{"formula": "AlP", "sg": "F4̄3m, no. 216", "case": "tensile axis ∥ [100], all other σij = 0", "xc": "r2SCAN", "volume change at 15% tensile strain [%]": 6.6, "volume change at 17.5% tensile strain [%]": 8.0, "volume change at 20% tensile strain [%]": 9.6, "volume change at 22.5% tensile strain [%]": 11.4, "volume change at 25% tensile strain [%]": 13.2, "volume change at 27.5% tensile strain [%]": 15.2}
{"formula": "WC", "sg": "P-6m2", "case": "WC-type structure, in compression along [0001], other stresses relaxed", "xc": "r2SCAN", "ΔV/V0 at a compressive strain of 0.8% [%]": -0.5, "ΔV/V0 at a compressive strain of 2% [%]": -1.3, "ΔV/V0 at a compressive strain of 4% [%]": -2.5, "ΔV/V0 at a compressive strain of 6% [%]": -3.7, "ΔV/V0 at a compressive strain of 8% [%]": -4.8, "ΔV/V0 at a compressive strain of 10% [%]": -5.8}
{"formula": "SiC", "sg": "P6₃mc, no. 186", "case": "wurtzite-type, stretched along [101̄0] with transverse and shear stresses relaxed to zero", "xc": "r2SCAN", "volume change at 15% tensile strain [%]": 12.5, "volume change at 17.5% tensile strain [%]": 15.0, "volume change at 20% tensile strain [%]": 17.6}
{"formula": "ZrN", "sg": "Fm-3m", "case": "in uniaxial strain normal to (111), lateral lattice held", "xc": "r2SCAN", "volume change at 1.2% tensile strain [%]": 1.2, "volume change at 3% tensile strain [%]": 3.0, "volume change at 6% tensile strain [%]": 6.0, "volume change at 9% tensile strain [%]": 9.0, "volume change at 12% tensile strain [%]": 12.0, "volume change at 15% tensile strain [%]": 15.0}
{"formula": "IrO₂", "sg": "P4₂/mnm, no. 136", "case": "rutile-type structure, shear on (110) along [001], other stresses relaxed", "xc": "r2SCAN", "remark": "past the first instability in r2SCAN", "relative volume change at 31.5% shear strain [%]": 1.1, "relative volume change at 33.9% shear strain [%]": 1.7, "relative volume change at 35% shear strain [%]": 2.1, "relative volume change at 36.8% shear strain [%]": 2.8, "relative volume change at 38.5% shear strain [%]": 23.6}